First-principles data

Formula; Symmetry; Case; Functional; Calculated band-gap energy [eV]
ScHf4Ti; Amm2; under biaxial strain of -1.2% in the (100) plane; HSE06; 0.00
CsSrCO3F; P-6m2; (11-20) biaxial strain, ε_∥ = +1.5%, ε_⊥ = 0; DD-RSH-CAM; 9.00